First-principles data

Crystal  Symmetry  System  Method  Density of states within about 0.4 eV of the Fermi level [states/eV per atom]
HfNb$_3$O$_8$  R-3m, #166  on the lattice of HfZr3O8  PBEsol  0.920